Calculated properties

- InAl$_{3}$PAs$_{3}$ (11-20) (space group P3m1, no. 156), 8.1 Å film: N12 calculated minimum direct band gap 1.781 eV
- La$_{2}$IrRh$_{3}$Ga$_{4}$ (space group P-4m2, no. 115): HISS D(E) averaged from about 0.4 eV below to about 0.4 eV above E$_{F}$ 0.400 states/eV per atom
- SiO2 (space group I-42d), Fe substituting for Si, 12.5% Fe: r²SCAN+SOC net spin magnetic moment per cell 3.998 μB, largest local magnetic moment (spin contribution) 3.266 μB, maximum absolute local orbital moment 0.013 μB
- Ca$_{2}$Ag (110) (space group Pnma, no. 62), 3.5 Å film: DFT (PBEsol) surface formation energy 0.63 J/m2
- Mg$_{3}$MnO$_{4}$ (100) (space group I4/mmm, no. 139), 6.4 Å film: DFT (PBEsol) (remark: not the ground state) D(E) averaged from about 0.2 eV below to about 0.2 eV above E$_{F}$ 0.036 states/eV per atom, spin polarization ratio near the Fermi energy 84.75 %, largest local magnetic moment (spin contribution) 4.203 μB
- galena (PbS), Nb substituting for Pb, 1 in 16: LAK calculated largest energy gap near the Fermi level 0.898 eV, calculated ε(lowest unoccupied) − ε(highest occupied) 0.000 eV [experiment: undoped PbS (cubic, Fm-3m): band gap 0.41 eV (298 K)]
- VMnCoSi (110) (space group F-43m, no. 216), 7.9 Å film: vdW-DF magnetic moment 0.04 Bohr magnetons per atom
- Na$_{2}$Li$_{2}$MgZnTe$_{4}$ (space group Cm, no. 8): hybrid DFT (HSE06) V/N 27.3 Å3/atom
- Z-phase NbCrN: OFR2 D(E) averaged from about 0.4 eV below to about 0.4 eV above E$_{F}$ 0.388 states/eV per atom
- Sr3SiO5 (space group P4/ncc), Ge substituting for O (4-fold site), 1 in 20: hybrid DFT (HSE06) calculated largest energy gap near the Fermi level 2.490 eV, calculated ε(lowest unoccupied) − ε(highest occupied) 2.490 eV
- In$_{3}$P$_{2}$As (space group P6$_{3}$mc, no. 186), neutral P vacancy (site 1 of 2), 36-atom cell: DFT (r2SCAN) (remark: doubtful: the moment doesn't fit the electron count, so bands are partly filled on this k-mesh) net spin magnetic moment per cell 0.875 μB, largest local magnetic moment (spin contribution) 0.097 μB
- monoclinic Ga₂SSeTe (space group Cc, monoclinic), As_{Se} defect, on 1 of 6 sublattice sites: WC (remark: doubtful: it includes the strain energy of another functional's geometry) substitutional energy 1.54 eV